| Compound | Case | Theory | Orientationally averaged static dielectric constant, clamped cell | low-frequency dielectric constant along [100], the long axis, at constant strain | Clamped static relative permittivity along b | Static dielectric constant along the polar c axis at fixed strain |
|---|---|---|---|---|---|---|
| polar orthorhombic (Pca21) ZrO2 with S on 3.12% of the anion sites | stress-free, Zr32O62S2 cell | DFT (LDA) | 25.2 | 22.4 | 27.2 | 26.1 |